First-principles data

CuSiB6 [Cmce]
functional: HSE06
computed band gap: 1.53 eV